Simulation summary

formula & system & theory & remark & segregation energy from its most stable site in bulk Cu (negative if bound) (most stable site) [eV] \\
\hline
O at the Σ9 (221)[1-10] symmetric tilt grain boundary in fcc Cu & 1.3 solutes per nm² of boundary & r²SCAN & this method missed its lab check & -0.91 \\